Simulation summary

amorphous SiO2 surface bearing 4.1 OH per square nanometer, etch step (*O)3SiF + HCl(g) + NH3(g) → (*O)2SiClF + *OH + NH3(g) (HCl breaking the Si-O back bond, with NH3 as the proton's relay), at the Si that starts bonded to F at 1.58, O at 1.60, O at 1.61 and O at 1.63 Å, whose 1.63 Å bond breaks, 1.45 nm² cell
functional: r2SCAN+rVV10
remark: one patch of a glass that a learned potential made; one site of one small amorphous model; the reference surface relaxed to a lower form; the saddle covers only a later part of the step; the surface is metastable, as it has a lower form
calculated thin-slab band gap including surface states at the transition state: 6.06 eV

amorphous Si3N4 with NH2 and NH surface densities of 4.3 and 4.3 nm⁻², etch step (*N)Si(OH)3 + H2O(g) → *NH + Si(OH)4(g) (H2O breaking the last Si-N back bond; once the site has reacted with 2 H2O), at the Si that starts bonded to O at 1.62, O at 1.64, O at 1.64 and N at 1.75 Å, whose 1.75 Å bond breaks, 1.16 nm² cell
functional: r2SCAN+rVV10
remark: one patch of a glass that a learned potential made; one site of one small amorphous model; the surface is metastable, as it has a lower form
calculated energy gap E_g of the thin slab with its surface states prior to the reaction: 4.05 eV
calculated thin-slab band gap including surface states at the transition state: 3.96 eV